At the DFT (r2SCAN) level, ZnO(000-1) with a Ti$_2$N overlayer shows a specific interfacial energy of -2.57 J/m2.

According to r2SCAN with hybrid band edges, amorphous Be1O0.61N0.26 on InSb (remark: a learned potential made the glass; this method failed its lab check) has an electron barrier from the semiconductor into the insulator of 4.282 eV and a hole barrier from the semiconductor into the insulator of 2.287 eV.

At the r2SCAN+rVV10 level, the HfIr$_3$(100)/Ba$_3$In$_2$O$_6$(001) interface shows a shortest interatomic distance across the interface of 1.99 Å and an interfacial dipole of 2.51 eV.

At the r2SCAN+rVV10 with HSE06 band edges level, CoGe$_2$(110) on top of InGaP$_2$(100) [zincblende (110)] (remark: this method failed a lab check: a barrier's change between two metals on one substrate) shows an n-SBH of 0.83 eV and a p-SBH of 0.95 eV.

According to r2SCAN+rVV10 with HSE06 band edges, a TbAsO$_4$(100)/Hf$_2$N$_2$S(0001) heterostructure (remark: 4f levels left out) has a hole barrier from the film into the substrate of -3.46 eV and an electron barrier from the substrate into the film of 0.79 eV.

At the r2SCAN with HSE06 band edges level, β-Ga$_2$O$_3$(100) with a PtSi overlayer (remark: this method failed its lab check) shows an n-SBH of 0.53 eV and a p-SBH of 3.65 eV.

At the r2SCAN+rVV10 with dielectric-dependent hybrid r2SCAN band edges level, a MgGeAs$_2$(001)/AlInAs$_2$(001) [zincblende (100)] heterostructure (remark: not checked against measurements) shows a hole barrier from the film into the substrate of 0.03 eV and an electron barrier from the substrate into the film of 0.12 eV.

According to r2SCAN+rVV10 with dielectric-dependent hybrid r2SCAN band edges, a ZnTe(110)/CuAlTe$_2$(110) heterostructure, fit 2 (remark: this method missed its lab check) has a hole barrier from the film into the substrate of -0.25 eV and an electron barrier from the substrate into the film of -0.18 eV.

At the DFT (r2SCAN) level, crystalline ScZrC$_2$ on an a-ZrO$_2$ substrate, with 4.5 interfacial O atoms per nm² (remark: a learned potential made the glass; this method failed its lab check) shows an effective work function of 3.619 eV.

According to DFT (r2SCAN), PtSn4 on O-terminated diamond(111) has a specific interfacial energy of -1.87 J/m2.

At the r2SCAN with HSE06 band edges level, Pd$_3$Y on an a-HfO$_2$ substrate (remark: a learned potential made the glass; doubtful) shows a p-SBH of 3.994 eV.

At the DFT (r2SCAN) level, crystalline Zr$_3$HfC$_4$ on an a-ZrO$_2$ substrate, with 4.5 interfacial O atoms per nm² (remark: a learned potential made the glass; this method failed its lab check) shows an effective work function of 3.541 eV.

According to r2SCAN with HSE06 band edges, Si(110) with a CoSb overlayer (remark: this method failed its lab check) has an n-SBH of 0.55 eV and a p-SBH of 0.57 eV.

At the r2SCAN+rVV10 level, the Sb$_2$Se$_3$(100)/RuSi(110) interface shows an ideal work of separation of 1.27 J/m2, a shortest interatomic distance across the interface of 2.33 Å and an interfacial dipole of -0.43 eV.

According to dielectric-dependent PBE0, the a-Nd$_{0.7}$Al$_{0.3}$O$_{1.5}$–GaN interface (remark: a learned potential made the glass; 4f levels left out) has a calculated insulator bandgap E$_g$ of 5.720 eV.

According to r2SCAN+rVV10 with HSE06 band edges, a BeTe(110)/CuInS$_2$(110) heterostructure (remark: this method missed its lab check) has an electron barrier from the substrate into the film of 1.72 eV.

According to DFT (r2SCAN), nitrogen replacing silicon at the interface between PtSi(110) and Si(111) (1.3×10¹⁴ atoms/cm²) (remark: another sort of site lies lower; an idealized interface; this method failed its lab check) has a Schottky barrier height for electrons, φ$_{Bn}$ of 0.59 eV and a valence-band Schottky barrier of 0.18 eV.

At the r2SCAN+rVV10 with HSE06 band edges level, a La$_2$SiO$_5$(100)/Ca$_3$VN$_3$(100) heterostructure shows a hole barrier from the film into the substrate of -3.91 eV and an electron barrier from the substrate into the film of 0.42 eV.

At the r2SCAN+rVV10 level, AgMg(110) on ZrO2(−111) (baddeleyite structure) (remark: this method failed a lab check: a work of adhesion's change between two substrates) shows an ideal work of separation of 0.90 J/m2, a W$_{ad}$ (capped at 2γ_metal) of 0.90 J/m2 and a contact angle of 100 °.

According to r2SCAN+rVV10, the InGaSb$_2$(001) [zincblende (100)]/Lu$_2$SiO$_5$(10-1) interface has an ideal work of separation of 0.64 J/m2, a shortest interatomic distance across the interface of 2.26 Å and an interfacial dipole of 0.15 eV.

At the dielectric-dependent PBE0 level, the a-Nb$_{0.8}$Hf$_{0.2}$O$_{2.4}$–4H-SiC interface (remark: a learned potential made the glass) shows a calculated insulator bandgap E$_g$ of 5.139 eV.

According to r2SCAN+rVV10, Pm-3m PdCu3(110) on Pnma GeS(001) has a shortest interatomic distance across the interface of 2.21 Å and an interfacial dipole of 0.04 eV.

According to r2SCAN+rVV10 with HSE06 band edges, an InSe/Mo$_x$W$_{1-x}$Te$_2$ (x = 0.25) heterobilayer (remark: this method failed a lab check: barrier for holes) has a hole barrier from the bottom layer into the top layer of 1.582 eV.

According to r2SCAN+rVV10 with HSE06 band edges, P-4m2 InGaP2(100) [zincblende (110)] on I4/mmm Li2CN2(101) has a hole barrier from the film into the substrate of 1.20 eV and an electron barrier from the substrate into the film of -1.94 eV.

At the r2SCAN+rVV10 level, Pnma LaAsTe(001) on P-4m2 AlInAs2(001) [zincblende (100)] shows an ideal work of separation of 0.87 J/m2, a shortest interatomic distance across the interface of 2.94 Å and an interfacial dipole of -0.74 eV.

At the r2SCAN+rVV10 level, the V$_3$Sb(100)/MgO(100) interface shows a shortest interatomic distance across the interface of 2.04 Å and an interfacial dipole of 1.19 eV.

According to r2SCAN+rVV10 with HSE06 band edges, Hf$_3$Te$_2$(001) on top of ZnGeO$_3$(0001) (remark: this method failed a lab check: a barrier's change between two metals on one substrate) has an n-SBH of 1.40 eV and a p-SBH of 3.06 eV.

According to r2SCAN+rVV10, Pna21 MgSiN2(010) on Pmc21 AlInN2(010) [wurtzite (10-10)] has an ideal work of separation of 1.78 J/m2, a shortest interatomic distance across the interface of 1.82 Å and an interfacial dipole of 0.84 eV.

According to r2SCAN with HSE06 band edges, GaN(10-10) with a RhTe$_2$ overlayer (remark: this method failed its lab check) has an n-SBH of 1.40 eV and a p-SBH of 1.75 eV.

At the r2SCAN+rVV10 with HSE06 band edges level, I41/amd Sn(110) on Pnma GeSe(100) (remark: this method failed a lab check: a barrier's change between two metals on one substrate) shows an n-SBH of 0.77 eV and a p-SBH of 0.56 eV.

At the r2SCAN+rVV10 with HSE06 band edges level, a Bi$_2$O$_2$Se(101)/AgCu$_2$PS$_4$(010) heterostructure shows a hole barrier from the film into the substrate of 0.38 eV.

At the r2SCAN+rVV10 level, the CoSn$_2$(101)/BaO$_2$H$_2$(001) interface (remark: this method failed a lab check: work of separation) shows an ideal work of separation of 0.60 J/m2.